Ge3Si (space group C2/m), +0.5% uniaxial strain along [100]; PBEsol (remark: doubtful); electron effective mass: 0.12 electron masses
Cu2MgSiSe4 (space group I-42m); LDA; electron effective mass: 0.11 electron masses